{"compound": "Ga2Pt3Sc", "space_group": "P63/mmc", "method": "r2SCAN meta-GGA", "⟨q_Bader⟩(Sc) [e]": 1.74, "⟨q_Bader⟩(Pt) [e]": -1.05, "⟨q_Bader⟩(Ga) [e]": 0.70}
{"compound": "ordered Cs0.5Rb0.5CoCl3", "space_group": "C2/c", "method": "r²SCAN+U+rVV10", "mean Cs Bader volume [Å³]": 39.6, "mean Rb Bader volume [Å³]": 27.5, "mean Co Bader volume [Å³]": 13.1, "mean Cl Bader volume [Å³]": 34.3}
{"compound": "TlGaGeF6", "space_group": "C2", "method": "HSE06 hybrid DFT", "calculated Eg (direct) [eV]": 5.75, "calculated band gap in the presence of spin-orbit coupling [eV]": 5.36, "calculated minimum direct band gap with spin-orbit coupling [eV]": 5.49}
{"compound": "CuLaGe", "space_group": "I41md", "method": "r2SCAN meta-GGA", "density of states at the Fermi level [per eV per atom]": 0.66}
{"compound": "Pu(HF2)F2", "space_group": "Cmcm", "method": "r2SCAN meta-GGA", "me*[100] [m₀]": 30}
{"compound": "TlBr2Cl", "space_group": "Pnna", "method": "r²SCAN+rVV10", "electron density-of-states effective mass [m₀]": 0.86, "NC (300 K) [cm^-3]": 2e+19, "gap to the next-higher conduction band [eV]": 0.00, "valence-band hole effective mass [m₀]": 3.9, "valence band DOS mass [m₀]": 5.2, "effective density of states at the valence band edge at 300 K [cm^-3]": 3e+20}
{"compound": "SrLi2GeSe4", "space_group": "I-42m", "method": "r2SCAN meta-GGA", "electron effective mass in the ab plane [m₀]": 0.44, "effective mass of electrons along the crystallographic c axis [m₀]": 0.36}
{"compound": "RuCaCs2H6", "space_group": "P-3m1", "method": "r2SCAN meta-GGA", "electron density-of-states effective mass [m₀]": 0.61, "NC (300 K) [cm^-3]": 1.2e+19, "gap to the next-higher conduction band [eV]": 1.27, "valence-band hole effective mass [m₀]": 6.6, "valence band DOS mass [m₀]": 9.6, "effective density of states at the valence band edge at 300 K [cm^-3]": 7.5e+20}
{"compound": "NbV2Pt9", "space_group": "P4/mmm", "method": "r2SCAN meta-GGA", "magnetic moment on the niobium atom [μB]": 0.07, "magnetic moment on the vanadium atom [μB]": 1.86}
{"compound": "Rh4Ce3Si4", "space_group": "Immm", "method": "r2SCAN meta-GGA", "heat of formation [eV/atom]": -1.07}
{"compound": "Ga3Pt5Sr", "space_group": "Cmcm", "method": "r2SCAN meta-GGA", "intraband plasma frequency [eV]": 3.47, "root-mean-square Fermi velocity [×10⁵ m/s]": 4.86, "interconnect figure of merit ρλ [×10⁻¹⁶ Ω m²]": 21.2, "minimum plasma energy ħω_p [eV]": 2.94, "max. plasma freq. [eV]": 3.78, "product of resistivity and electron mean free path along the most favourable axis [×10⁻¹⁶ Ω m²]": 17.7}
{"compound": "In5MgSc2", "space_group": "Amm2", "method": "r2SCAN meta-GGA", "Sc 3d orbital occupancy per atom": 2.0, "EF-referenced center of mass of the occupied Sc 3d partial DOS [eV]": -1.67, "In 5s orbital occupancy per atom": 1.2, "EF-referenced center of mass of the occupied In 5s partial DOS [eV]": -5.71, "In 5p orbital occupancy per atom": 2.3, "EF-referenced center of mass of the occupied In 5p partial DOS [eV]": -3.29}
{"compound": "ordered TlYTe1.5S0.5", "space_group": "P3m1", "method": "r²SCAN+rVV10", "heat of formation [eV/atom]": -1.34}
{"compound": "K2CePaS4", "space_group": "P2/m", "method": "r²SCAN+rVV10", "Ce-site μ_spin magnitude (incl. SOC) [μB]": 1.02, "Pa-site μ_spin magnitude (incl. SOC) [μB]": 1.11}
{"compound": "Ba2CdTeO6", "space_group": "R-3", "method": "r2SCAN meta-GGA", "average volume per atom [A^3/atom]": 14.7}
{"compound": "Ru5Sc2SiB2", "space_group": "P4/mbm", "method": "r2SCAN meta-GGA", "Ru–B nearest-neighbor distance [angstrom]": 2.20, "Ru–Si nearest-neighbor distance [angstrom]": 2.53, "Sc–B nearest-neighbor distance [angstrom]": 2.62}